Formula	Space group	System	Method	Result
GeSi2	P-3m1	neutral Ge vacancy, under +1% of biaxial strain in the (0001) plane ({111} on the underlying cubic axes), 24-atom cell, Si-rich	PET-MAD-S 1.6 (machine-learned potential)	ΔEf 3.8 eV
Si4TiZr	No. 59	(010) facet, 5.4 Å thick	DFT (LDA)	γ_surf 2.0 J m-2
GeSe2	P-3m1	sheet, 2 layers	rev-vdW-DF2	N(E) within ~0.2 eV of EF 0.285 states/eV per atom
PuNi3-type Fe3Th	No. 166	hafnium atom occupying a thorium lattice site (16-fold site), doped with 11.1% hafnium	DFT-r2SCAN	N(E) within ~0.4 eV of EF 0.846 states/eV per atom; spin polarization around the Fermi energy -38.39 %; total spin moment ms of the cell 58.44 μB; maximum spin magnetic moment on a single atom 2.757 μB